Calculated properties

| Crystal | Symmetry | Functional | Volume [Å^3/atom] |
|---|---|---|---|
| SiGe | P-3m1 | MACE-MPA-0 (machine-learned potential) | 21.8 |